Calculated properties

tetragonal Ga$_{2}$Sc$_{2}$YN$_{5}$ (I4/mmm) by HSE06 -> calculated direct gap E$_{g}$,dir 1.266 eV
monoclinic C$_{10}$H$_{10}$O$_{2}$S$_{2}$ (C2/c), -0.75% (010) biaxial strain by r2SCAN+D3(BJ) -> average electron effective mass 2.44 m₀